First-principles data

| Formula | Symmetry | Method | Result |
|---|---|---|---|
| Br₆CCsLa₃ | C2/m, monoclinic | r2SCAN+rVV10 shifted to the HSE06 gap | refractive index at long wavelengths 2.56; electronic permittivity 6.53; refractive index at 589 nm 2.02; birefringence at long wavelengths 0.544; birefringence at 589 nm 0.734; onset of direct absorption at 1 per μm 1.05 eV |
| Ag₅Co₃F₁₂ | P-62m, hexagonal | r2SCAN+U | nearest neighbours (Co–F) 1.96 Å; nearest neighbours (Ag–F) 2.46 Å |